{"formula": "H interstitial in amorphous In-Ga-O (In:Ga = 3:1)", "case": "independent structural model 5 with 180 atoms", "xc": "r2SCAN + transition-state theory", "remark": "a learned potential made the glass; not checked against measurements", "ratio of proton to deuteron diffusivity at 100 °C": 2.7, "ratio of proton to deuteron diffusivity at 200 °C": 2.1, "ratio of proton to deuteron diffusivity at 300 °C": 1.9, "ratio of proton to deuteron diffusivity at 400 °C": 1.7}
{"formula": "interstitial H in a non-crystalline In-Ga-Zn mixed oxide (In:Ga:Zn = 2:2:1 by moles of metal)", "case": "independent structural model 8 with 168 atoms", "xc": "r2SCAN + transition-state theory", "remark": "a learned potential made the glass; not checked against measurements", "ratio of proton to deuteron diffusivity at 100 °C": 2.7, "ratio of proton to deuteron diffusivity at 200 °C": 1.9, "ratio of proton to deuteron diffusivity at 300 °C": 1.6, "ratio of proton to deuteron diffusivity at 400 °C": 1.4}
{"formula": "interstitial H in a non-crystalline In-Ga-Zn mixed oxide (In:Ga:Zn = 1:3:6 by moles of metal)", "case": "independent structural model 7 with 154 atoms", "xc": "r2SCAN + transition-state theory", "remark": "a learned potential made the glass; not checked against measurements", "ratio of proton to deuteron diffusivity at 100 °C": 1.4, "ratio of proton to deuteron diffusivity at 200 °C": 1.5, "ratio of proton to deuteron diffusivity at 300 °C": 1.5, "ratio of proton to deuteron diffusivity at 400 °C": 1.5}
{"formula": "interstitial H in a non-crystalline In-Ga-Zn mixed oxide (In:Ga:Zn = 2:1:1 by moles of metal)", "case": "independent structural model 2 with 171 atoms", "xc": "r2SCAN + transition-state theory", "remark": "a learned potential made the glass; not checked against measurements", "ratio of proton to deuteron diffusivity at 100 °C": 1.1, "ratio of proton to deuteron diffusivity at 200 °C": 1.2, "ratio of proton to deuteron diffusivity at 300 °C": 1.3, "ratio of proton to deuteron diffusivity at 400 °C": 1.4}
{"formula": "interstitial H in a non-crystalline In-Ga-Sn mixed oxide (In:Ga:Sn = 4:1:1 by moles of metal)", "case": "independent structural model 1 with 155 atoms", "xc": "r2SCAN + transition-state theory", "remark": "a learned potential made the glass; not checked against measurements", "ratio of proton to deuteron diffusivity at 100 °C": 2.0, "ratio of proton to deuteron diffusivity at 200 °C": 1.6, "ratio of proton to deuteron diffusivity at 300 °C": 1.4, "ratio of proton to deuteron diffusivity at 400 °C": 1.3}
{"formula": "interstitial H in a non-crystalline In-Ga-Zn mixed oxide (In:Ga:Zn = 10:1:1 by moles of metal)", "case": "independent structural model 6 with 177 atoms", "xc": "r2SCAN + transition-state theory", "remark": "a learned potential made the glass; not checked against measurements", "ratio of proton to deuteron diffusivity at 100 °C": 1.7, "ratio of proton to deuteron diffusivity at 200 °C": 1.5, "ratio of proton to deuteron diffusivity at 300 °C": 1.4, "ratio of proton to deuteron diffusivity at 400 °C": 1.4}
{"formula": "H interstitial in amorphous Ga-Zn-O (Ga:Zn = 1:5)", "case": "independent structural model 7 with 150 atoms", "xc": "r2SCAN + transition-state theory", "remark": "a learned potential made the glass; not checked against measurements", "ratio of proton to deuteron diffusivity at 100 °C": 2.1, "ratio of proton to deuteron diffusivity at 200 °C": 1.8, "ratio of proton to deuteron diffusivity at 300 °C": 1.6, "ratio of proton to deuteron diffusivity at 400 °C": 1.5}
{"formula": "interstitial H in amorphous Ga-Zn oxide (Ga:Zn = 1:2)", "case": "156-atom sample no. 1", "xc": "r2SCAN + transition-state theory", "remark": "a learned potential made the glass; not checked against measurements", "ratio of proton to deuteron diffusivity at 100 °C": 2.7, "ratio of proton to deuteron diffusivity at 200 °C": 2.2, "ratio of proton to deuteron diffusivity at 300 °C": 1.9, "ratio of proton to deuteron diffusivity at 400 °C": 1.7}
{"formula": "interstitial H in amorphous InGaZnO4 (cooled at 3 K/ps)", "case": "168-atom sample no. 3", "xc": "r2SCAN + transition-state theory", "remark": "a learned potential made the glass; not checked against measurements", "ratio of proton to deuteron diffusivity at 100 °C": 2.4, "ratio of proton to deuteron diffusivity at 200 °C": 1.9, "ratio of proton to deuteron diffusivity at 300 °C": 1.6, "ratio of proton to deuteron diffusivity at 400 °C": 1.5}
{"formula": "interstitial H in a non-crystalline In-Ga-Zn mixed oxide (In:Ga:Zn = 2:1:2 by moles of metal)", "case": "independent structural model 4 with 161 atoms", "xc": "r2SCAN + transition-state theory", "remark": "a learned potential made the glass; not checked against measurements", "ratio of proton to deuteron diffusivity at 100 °C": 1.6, "ratio of proton to deuteron diffusivity at 200 °C": 1.4, "ratio of proton to deuteron diffusivity at 300 °C": 1.3, "ratio of proton to deuteron diffusivity at 400 °C": 1.3}
{"formula": "H interstitial in amorphous Ga-Zn-O (Ga:Zn = 1:1)", "case": "independent structural model 8 with 162 atoms", "xc": "r2SCAN + transition-state theory", "remark": "a learned potential made the glass; not checked against measurements", "ratio of proton to deuteron diffusivity at 100 °C": 2.5, "ratio of proton to deuteron diffusivity at 200 °C": 1.8, "ratio of proton to deuteron diffusivity at 300 °C": 1.6, "ratio of proton to deuteron diffusivity at 400 °C": 1.4}
{"formula": "H interstitial in amorphous In-Zn-O (In:Zn = 1:5)", "case": "independent structural model 6 with 150 atoms", "xc": "r2SCAN + transition-state theory", "remark": "a learned potential made the glass; not checked against measurements", "ratio of proton to deuteron diffusivity at 100 °C": 1.5, "ratio of proton to deuteron diffusivity at 200 °C": 1.4, "ratio of proton to deuteron diffusivity at 300 °C": 1.4, "ratio of proton to deuteron diffusivity at 400 °C": 1.4}
{"formula": "interstitial H in a non-crystalline In-Ga-Zn mixed oxide (In:Ga:Zn = 2:1:3 by moles of metal)", "case": "independent structural model 1 with 162 atoms", "xc": "r2SCAN + transition-state theory", "remark": "a learned potential made the glass; not checked against measurements", "ratio of proton to deuteron diffusivity at 100 °C": 4.1, "ratio of proton to deuteron diffusivity at 200 °C": 2.5, "ratio of proton to deuteron diffusivity at 300 °C": 2.0, "ratio of proton to deuteron diffusivity at 400 °C": 1.7}
{"formula": "interstitial H in a non-crystalline In-Ga-Zn mixed oxide (In:Ga:Zn = 5:1:3 by moles of metal)", "case": "independent structural model 2 with 168 atoms", "xc": "r2SCAN + transition-state theory", "remark": "a learned potential made the glass; not checked against measurements", "ratio of proton to deuteron diffusivity at 100 °C": 2.8, "ratio of proton to deuteron diffusivity at 200 °C": 2.2, "ratio of proton to deuteron diffusivity at 300 °C": 1.8, "ratio of proton to deuteron diffusivity at 400 °C": 1.6}